Simulation summary

We ran DFT (r2SCAN) on YSc2AlS6 (R3) and found that its in-plane (ab) hole effective mass is 1.4 m_0 and its m_h* (∥ c) is 0.53 m_0. We ran DFT (r2SCAN) on CoIrGe (Pnma) and found that its density of states at the Fermi energy is 0.49 per eV per atom. When ScZrRuZn (P4mm) is calculated with DFT (r2SCAN), the real part ε_1 of the complex permittivity for 633 nm light is 3.1 and the absorptive part ε_2 of the complex permittivity for 633 nm light is 26. We ran DFT (r2SCAN) on Mn2FeInC (P4/mmm) and found that its cell volume per atom is 13.1 Å^3/atom. We ran DFT (r2SCAN) on Fe2WSi (P4/mmm) and found that its unscreened Drude plasma frequency ħω_p is 3.72 eV, its smallest eigenvalue of the unscreened plasma frequency tensor is 2.87 eV, its lowest-energy plasmon is 22.52 eV, its opaque-surface solar absorptance α_sol is 43 %, its T_lum (film thickness 10 nm) is 19 % and its hyperbolic spectral bandwidth Δ(ħω) is 0.00 eV. We ran DFT (r2SCAN) on Y3AuN (Pm-3m) and found that its net μ_spin (SOC) is 0.71 μB per formula unit. We ran DFT (r2SCAN) on Mg3Zn9Ga2 (Immm) and found that its density of states at the Fermi energy is 0.25 per eV per atom. We ran DFT (r2SCAN) on LiThPt2Ga2 (P-3m1) and found that its L* (CIELAB colour) is 77, its a* value is 4, its CIELAB b* (+ yellow, − blue) is 11 and its CIELAB chroma is 11. When La6Au2ON (P21/c) is calculated with r²SCAN+rVV10, the ρ × λ (worst axis) is 34.4 ×10⁻¹⁶ Ω m². We ran r²SCAN+rVV10 on KCu2TeCl8 (P-1) and found that its electron effective mass along [10−1] is 2.4 m_0 and its m_e* at 13° from b is 33 m_0. We ran DFT (r2SCAN) on Y2Ag7Al3 (P2/m) and found that its ε_2^inter(0.5 eV) is 108, its ε_2^inter(0.75 eV) is 54, its ε_2^inter(1 eV) is 26, its ε_2^inter(1.25 eV) is 17, its ε_2^inter(1.5 eV) is 14 and its ε_2^inter(2 eV) is 9.3. When ZnNiSnF6 (P312) is calculated with r²SCAN+U, the density of states effective mass for electrons is 6.6 m_0, the effective density of states in the conduction band at 300 K is 4.3e+20 per cm³, the ΔE to next CB (same spin) is 0.03 eV, the effective mass (holes) is 1.6 m_0, the hole density-of-states effective mass is 2.3 m_0 and the VB effective density of states at 300 K is 9e+19 per cm³. We ran DFT (r2SCAN) on Ag2AlTi2S6 (C2/m) and found that its nearest-neighbour Al–S distance is 2.38 Å, its nearest-neighbour Ti–S distance is 2.40 Å and its nearest-neighbour Ag–S distance is 2.44 Å. When HfFe4Zn8 (I4/mmm) is calculated with DFT (r2SCAN), the EFG V_zz (Hf) is 16.0 ×10²¹ V/m², the asymmetry parameter η of the Hf EFG tensor is 0.00, the Hf NQCC (absolute value) is 1308 MHz, the Hf NQR frequency ν_NQR (highest line) is 280 MHz, the EFG V_zz (Fe) is -8.58 ×10²¹ V/m² and the asymmetry parameter η of the Fe EFG tensor is 0.60. We ran r²SCAN+rVV10 on GaSnBr5 (Cc) and found that its computed min. direct gap (incl. SOC) is 3.00 eV. We ran hybrid DFT (HSE06) on RbAgCoCl4 (P21/m) and found that its computed band gap is 4.25 eV.